Computed values

Formula; Case; Theory; Remark; Result
low quartz (SiO2); copper atom occupying a silicon lattice site, total magnetic moment 2 μB for q = -1 and 1 μB for q = -2; r2SCAN meta-GGA; -; "mass-weighted displacement ΔQ between the charge states (-1/-2) 2.46 amu^½ Å; largest displacement of an atom between the charge states (-1/-2) 0.23 Å"
low-density non-crystalline InGaZnO4 (mass density 5.53 g/cm³); "O atom (bonded to 4 Zn; 3.17 Å from the defect) at an O vacancy holding two H (charge +2; as one H on metal and a hydroxyl; the missing O was bonded to 4 In; nearest metals In at 2.3 Å, In at 2.3 Å, In at 2.3 Å, In at 2.6 Å and Ga at 3.6 Å)"; HSE06 on r2SCAN geometries; "such values missed their lab check; a learned potential made the glass; the sign means little, as η is near 1"; quadrupole coupling C_Q of ¹⁷O -2.32 MHz
the reaction MoCl5* → MoCl4* + Cl* on Mo(110) precovered with 3.6 CH3 per nm²; 1.12 nm² cell; rev-vdW-DF2; "this method missed its lab check on clean surfaces' barriers; a bond is so stretched that an adsorbate may be little more than its pieces; an adsorbed state may be short-lived; it may split as it lands; the saddle has no imaginary mode on a rigid slab; the layer rearranges into a higher form than its reference, and a lower one may exist"; activation barrier from the adsorbed reactant 0.29 eV